Computed values

With DFT (r2SCAN), we obtain for Zn6Ca12Sr [Im-3] an electrons per atom (filled shells, Zn 3d) of 10 and a band centre from the Fermi level (filled shells, Zn 3d) of -7.44 eV. Calculations on Sn3In [I4/mmm] with DFT (r2SCAN) yield an electrons per atom (filled shells, In 5s) of 1.4, a band centre from the Fermi level (filled shells, In 5s) of -4.48 eV, an electrons per atom (filled shells, In 5p) of 1.7, a band centre from the Fermi level (filled shells, In 5p) of -4.32 eV, an electrons per atom (filled shells, Sn 5s) of 1.7 and a band centre from the Fermi level (filled shells, Sn 5s) of -6.48 eV. Calculations on BiSnPdBa [Cmcm] with r2SCAN+rVV10 yield an electrons per atom (filled shells, Ba 5p) of 6.0, a band centre from the Fermi level (filled shells, Ba 5p) of -13.85 eV, an electrons per atom (filled shells, Pd 4d) of 9.4, a band centre from the Fermi level (filled shells, Pd 4d) of -3.37 eV, an electrons per atom (filled shells, Sn 5s) of 1.5 and a band centre from the Fermi level (filled shells, Sn 5s) of -7.39 eV. Calculations on YScPd2Ga2 [P-3m1] with DFT (r2SCAN) yield an electrons per atom (filled shells, Ga 4s) of 1.2, a band centre from the Fermi level (filled shells, Ga 4s) of -6.54 eV, an electrons per atom (filled shells, Ga 4p) of 2.4 and a band centre from the Fermi level (filled shells, Ga 4p) of -2.38 eV. With DFT (r2SCAN), we obtain for InPd7S2 [I4/mmm] an electrons per atom (filled shells, Pd 4d) of 9.3, a band centre from the Fermi level (filled shells, Pd 4d) of -2.95 eV, an electrons per atom (filled shells, In 5s) of 1.1, a band centre from the Fermi level (filled shells, In 5s) of -6.24 eV, an electrons per atom (filled shells, In 5p) of 1.9 and a band centre from the Fermi level (filled shells, In 5p) of -3.85 eV. With DFT (r2SCAN), we obtain for Zr4AgIn [Cmmm] an electrons per atom (filled shells, Zr 4d) of 3.1, a band centre from the Fermi level (filled shells, Zr 4d) of -1.39 eV, an electrons per atom (filled shells, Ag 4d) of 9.7, a band centre from the Fermi level (filled shells, Ag 4d) of -5.11 eV, an electrons per atom (filled shells, In 5s) of 1.2 and a band centre from the Fermi level (filled shells, In 5s) of -6.03 eV. With r2SCAN+rVV10, we obtain for K3HoBr6 [P21/c] an electrons per atom (filled shells, K 3p) of 6.0, a band centre from the valence band top (filled shells, K 3p) of -11.60 eV, an electrons per atom (filled shells, Ho 5d) of 1.7, an electrons per atom (filled shells, Br 4p) of 5.6 and a band centre from the valence band top (filled shells, Br 4p) of -0.88 eV. With r2SCAN+rVV10, we obtain for C16H20Cl2CuN8O6 [P-1] an electrons per atom (filled shells, N 2p) of 3.1, a band centre from the valence band top (filled shells, N 2p) of -5.13 eV, an electrons per atom (filled shells, H 1s) of 0.6, a band centre from the valence band top (filled shells, H 1s) of -5.61 eV, an electrons per atom (filled shells, Cl 3p) of 5.6 and a band centre from the valence band top (filled shells, Cl 3p) of -1.78 eV. Calculations on SrPtP2O7 [Imma] with DFT (r2SCAN) yield an electrons per atom (filled shells, Pt 5d) of 8.4, a band centre from the valence band top (filled shells, Pt 5d) of -3.34 eV, an electrons per atom (filled shells, P 3p) of 1.0, a band centre from the valence band top (filled shells, P 3p) of -8.19 eV, an electrons per atom (filled shells, O 2p) of 4.9 and a band centre from the valence band top (filled shells, O 2p) of -6.06 eV. Calculations on Rh2TaTi [P4/mmm] with DFT (r2SCAN) yield an electrons per atom (filled shells, Ti 3d) of 2.8, a band centre from the Fermi level (filled shells, Ti 3d) of -2.11 eV, an electrons per atom (filled shells, Ta 5d) of 3.8, a band centre from the Fermi level (filled shells, Ta 5d) of -2.92 eV, an electrons per atom (filled shells, Rh 4d) of 8.2 and a band centre from the Fermi level (filled shells, Rh 4d) of -3.30 eV. With DFT (r2SCAN), we obtain for InPd4Sr2Sb3 [P-4m2] an electrons per atom (filled shells, Sb 5s) of 1.6, a band centre from the Fermi level (filled shells, Sb 5s) of -9.81 eV, an electrons per atom (filled shells, Sb 5p) of 3.7 and a band centre from the Fermi level (filled shells, Sb 5p) of -3.25 eV. With r2SCAN+rVV10, we obtain for AuSbTe2 [R-3m] an electrons per atom (filled shells, Te 5s) of 1.9, a band centre from the Fermi level (filled shells, Te 5s) of -11.78 eV, an electrons per atom (filled shells, Te 5p) of 4.2 and a band centre from the Fermi level (filled shells, Te 5p) of -3.61 eV. With r2SCAN+rVV10, we obtain for Pd4SnTe5 [C2/m] an electrons per atom (filled shells, Te 5s) of 1.8, a band centre from the Fermi level (filled shells, Te 5s) of -11.32 eV, an electrons per atom (filled shells, Te 5p) of 4.1 and a band centre from the Fermi level (filled shells, Te 5p) of -2.89 eV. Calculations on Bi2Sn5Y3 [Cmmm] with r2SCAN+rVV10 yield an electrons per atom (filled shells, Bi 6s) of 1.7, a band centre from the Fermi level (filled shells, Bi 6s) of -11.18 eV, an electrons per atom (filled shells, Bi 6p) of 3.2 and a band centre from the Fermi level (filled shells, Bi 6p) of -3.28 eV. Calculations on Ir2VTaSi2 [Pm] with DFT (r2SCAN) yield an electrons per atom (filled shells, Ta 5d) of 3.9, a band centre from the valence band top (filled shells, Ta 5d) of -2.72 eV, an electrons per atom (filled shells, V 3d) of 3.8, a band centre from the valence band top (filled shells, V 3d) of -1.73 eV, an electrons per atom (filled shells, Ir 5d) of 7.9 and a band centre from the valence band top (filled shells, Ir 5d) of -3.61 eV. Calculations on C15 Fe2Lu [Fd-3m] with DFT (r2SCAN) yield an electrons per atom (filled shells, Lu 5d) of 2.4, a band centre from the Fermi level (filled shells, Lu 5d) of -1.83 eV, an electrons per atom (filled shells, Lu 4f) of 14, a band centre from the Fermi level (filled shells, Lu 4f) of -3.94 eV, an electrons per atom (filled shells, Fe 3d) of 6.8 and a band centre from the Fermi level (filled shells, Fe 3d) of -1.92 eV. Calculations on C9H13Cl2N3O4PtS [P-1] with r2SCAN+rVV10 yield an electrons per atom (filled shells, Cl 3p) of 5.5 and a band centre from the valence band top (filled shells, Cl 3p) of -2.26 eV. Calculations on Pd2Rh3Fe2 [Cmmm] with DFT (r2SCAN) yield an electrons per atom (filled shells, Fe 3d) of 6.5, a band centre from the Fermi level (filled shells, Fe 3d) of -3.39 eV, an electrons per atom (filled shells, Rh 4d) of 8.2, a band centre from the Fermi level (filled shells, Rh 4d) of -2.95 eV, an electrons per atom (filled shells, Pd 4d) of 9.3 and a band centre from the Fermi level (filled shells, Pd 4d) of -2.93 eV. Calculations on In7Mg5Sr [Imm2] with DFT (r2SCAN) yield an electrons per atom (filled shells, In 5s) of 1.4, a band centre from the Fermi level (filled shells, In 5s) of -5.27 eV, an electrons per atom (filled shells, In 5p) of 2.5 and a band centre from the Fermi level (filled shells, In 5p) of -2.83 eV. With DFT (r2SCAN), we obtain for Hf6Ge2B [P-62m] an electrons per atom (filled shells, Hf 5d) of 3.0, a band centre from the Fermi level (filled shells, Hf 5d) of -1.74 eV, an electrons per atom (filled shells, Ge 4s) of 1.3, a band centre from the Fermi level (filled shells, Ge 4s) of -9.01 eV, an electrons per atom (filled shells, Ge 4p) of 3.1 and a band centre from the Fermi level (filled shells, Ge 4p) of -2.90 eV. With DFT (r2SCAN), we obtain for β-AlCaF5 an electrons per atom (filled shells, Al 3p) of 0.5, a band centre from the valence band top (filled shells, Al 3p) of -3.18 eV, an electrons per atom (filled shells, F 2p) of 5.7 and a band centre from the valence band top (filled shells, F 2p) of -1.78 eV. With DFT (r2SCAN), we obtain for La2CoRu2 [Immm] an electrons per atom (filled shells, Ru 4d) of 7.4 and a band centre from the Fermi level (filled shells, Ru 4d) of -1.99 eV. With r2SCAN+rVV10, we obtain for C3H11NO7P2Zn [P-1] an electrons per atom (filled shells, C 2p) of 3.2, a band centre from the valence band top (filled shells, C 2p) of -4.36 eV, an electrons per atom (filled shells, P 3p) of 1.3, a band centre from the valence band top (filled shells, P 3p) of -4.83 eV, an electrons per atom (filled shells, O 2p) of 5.1 and a band centre from the valence band top (filled shells, O 2p) of -2.69 eV. With r2SCAN+rVV10, we obtain for C13H20N2O [P-1] an electrons per atom (filled shells, C 2p) of 2.9, a band centre from the valence band top (filled shells, C 2p) of -5.09 eV, an electrons per atom (filled shells, H 1s) of 0.7, a band centre from the valence band top (filled shells, H 1s) of -5.66 eV, an electrons per atom (filled shells, O 2p) of 4.7 and a band centre from the valence band top (filled shells, O 2p) of -3.40 eV.